crystal & symmetry & system & method & result & experiment \\
\hline
tetragonal CdBeTe2 & No. 115 & - & r²SCAN with spin-orbit coupling & bandgap computed using r2SCAN with SOC 1.69 eV & - \\
rutile chromium dioxide & No. 136 & - & r²SCAN+U & largest local moment 1.91 Bohr magnetons; saturation magnetisation μ_0M_s 0.82 T; Fermi-level spin polarization magnitude 100 %; lowest energy among non-FM spin configurations, referenced to FM 167 meV per magnetic atom & saturation magnetisation 0.647 T (298 K) \\
rhombohedral Ca2Ni9Al8 & No. 166 & - & r²SCAN & crystal density 5.25 g/cm3; formation energy with respect to competing phases 46 meV per atom; cohesive energy of the solid 4.47 eV atom⁻¹; density of states at the Fermi level 0.47 per eV per atom & - \\
hexagonal Ni9In7Ga2 & No. 191 & - & phonons alone in PBEsol, at 300 K & electron MFP at 300 K 18.1 nm & - \\
hexagonal BeWN2 & No. 186 & - & r²SCAN & rigidity modulus 195 GPa; modulus of elasticity in tension 483 GPa & - \\
C15 LaMg2 & No. 227 & - & PBEsol & magnetization M 0.0 Bohr magnetons per atom & - \\
orthorhombic NaC6 & No. 71 & spin-orbit: if heavy & linear response in r²SCAN & electron-phonon mass enhancement parameter λ 0.82 & - \\
TbNbO4 & C2/c & - & r²SCAN, Reuss's bound at 300 K & bulk modulus in the Reuss approximation at T = 300 K from the r2SCAN meta-GGA 131.5 GPa & - \\